Task: estimate the DD-PBE0 on HSE06 geometries result for V_Hf–W_Hf in ordered Hf0.5Zr0.5O2 (space group Pc) (polar orthorhombic phase, Hf and Zr in alternate (001) planes, charge -3, spin 1/2, about C1 symmetry, nucleus: W with 7 O at 1.82 to 2.32 Å, part of the defect and with the most spin) (remark: transition-metal guests' couplings missed their lab check; the orbital term is left out, and may be large; the isotropic part lacks core polarization).
Answer: axial ¹⁸³W hyperfine coupling b (A∥ = a + 2b) 32.8 MHz